{"formula": "NbS2Cl2", "sg": "C2/m", "case": "(001) surface", "xc": "band alignment in G0W0 (on r2SCAN's bands)", "E_vac − E_VBM at the G0W0 level [eV]": 6.58, "EA (G0W0, most stable surface) [eV]": 3.85}
{"formula": "TlAl₃(BO₃)₄(101̄1) slab", "sg": "R32, No. 155", "xc": "band alignment in G0W0 (on r2SCAN's bands)", "E_vac − E_VBM at the G0W0 level [eV]": 9.71, "EA (G0W0, most stable surface) [eV]": 5.41}
{"formula": "Rb3Al2AsSe3", "sg": "Pnma", "case": "(101) surface", "xc": "band alignment in G0W0 (on r2SCAN's bands)", "E_vac − E_VBM at the G0W0 level [eV]": 4.15, "EA (G0W0, most stable surface) [eV]": 0.86}
{"formula": "BeCdZn₂P₈(001) slab", "sg": "C2, No. 5", "xc": "band alignment in G0W0 (on r2SCAN's bands)", "E_vac − E_VBM at the G0W0 level [eV]": 5.18, "EA (G0W0, most stable surface) [eV]": 3.21}
{"formula": "NbVO5", "sg": "P4/n", "case": "(001) surface", "xc": "band alignment in G0W0 (on r2SCAN's bands)", "E_vac − E_VBM at the G0W0 level [eV]": 9.84, "EA (G0W0, most stable surface) [eV]": 6.21}
{"formula": "BaSi2O2N2", "sg": "Pbcn", "case": "(100) surface, against: ZnO", "xc": "G₀W₀@r2SCAN, with the vacuum from r2SCAN", "E_vac − E_VBM at the G0W0 level [eV]": 4.00, "electron affinity from one-shot GW [eV]": -1.50}
{"formula": "MgBeSn2As4", "sg": "I-4", "case": "(110) surface", "xc": "band alignment in G0W0 (on r2SCAN's bands)", "remark": "from the mean of two faces 0.4 eV apart; about 0.3 eV less on a face of like energy", "E_vac − E_VBM at the G0W0 level [eV]": 5.83, "EA (G0W0, most stable surface) [eV]": 4.41}
{"formula": "PbIF", "sg": "P4/nmm", "case": "(001) surface, against: water", "xc": "band alignment in G0W0 (on r2SCAN's bands)", "E_vac − E_VBM at the G0W0 level [eV]": 7.68, "electron affinity from one-shot GW [eV]": 4.25, "G₀W₀ band-edge margin for HER at pH 7 [eV]": -0.22, "O₂/H₂O redox energy at pH 7 relative to the G0W0 quasiparticle VBM [eV]": 2.42, "limiting driving force for water splitting at pH 7 on the most stable surface (G0W0) [eV]": -0.22}
{"formula": "WMoO6", "sg": "P21", "case": "(001) surface", "xc": "band alignment in G0W0 (on r2SCAN's bands)", "E_vac − E_VBM at the G0W0 level [eV]": 9.14, "electron affinity from one-shot GW [eV]": 5.86}
{"formula": "TiNb₂MoO₁₀(001) slab", "sg": "P2₁/m, No. 11", "xc": "band alignment in G0W0 (on r2SCAN's bands)", "remark": "about 0.7 eV more on a face of like energy", "E_vac − E_VBM at the G0W0 level [eV]": 8.69, "EA (G0W0, most stable surface) [eV]": 5.08}
{"formula": "NbO₂(NO₃)", "sg": "C2/c, No. 15", "case": "(010) slab", "xc": "band alignment in G0W0 (on r2SCAN's bands)", "E_vac − E_VBM at the G0W0 level [eV]": 9.34, "EA (G0W0, most stable surface) [eV]": 6.32}
{"formula": "Cs₂RbAl₂AsSe₃(101) slab", "sg": "P2₁2₁2₁, No. 19", "xc": "band alignment in G0W0 (on r2SCAN's bands)", "E_vac − E_VBM at the G0W0 level [eV]": 3.94, "EA (G0W0, most stable surface) [eV]": 0.77}
{"formula": "LiVMoO₆(201) slab", "sg": "P2/m, No. 10", "xc": "G₀W₀@r2SCAN, with the vacuum from r2SCAN", "remark": "about 1.4 eV less on a face of like energy; the crystal distorts in a learned potential", "E_vac − E_VBM at the G0W0 level [eV]": 9.35, "electron affinity from one-shot GW [eV]": 5.15}
{"formula": "KPtAsS2", "sg": "P21", "case": "(001) surface, against: InP", "xc": "band alignment in G0W0 (on r2SCAN's bands)", "E_vac − E_VBM at the G0W0 level [eV]": 5.19, "electron affinity from one-shot GW [eV]": 2.43, "ΔE_c relative to InP (G0W0, most stable surface) [eV]": 2.11, "G0W0 hole injection barrier from InP at the lowest-energy surface [eV]": -0.79, "G0W0 limiting barrier height from InP [eV]": -0.79}
{"formula": "InAsO4", "sg": "Pnma", "case": "(110) surface", "xc": "band alignment in G0W0 (on r2SCAN's bands)", "E_vac − E_VBM at the G0W0 level [eV]": 9.82, "EA (G0W0, most stable surface) [eV]": 4.95}
{"formula": "TiSnWO₇(001) slab", "sg": "P2₁/c, No. 14", "xc": "band alignment in G0W0 (on r2SCAN's bands)", "E_vac − E_VBM at the G0W0 level [eV]": 9.62, "EA (G0W0, most stable surface) [eV]": 6.59}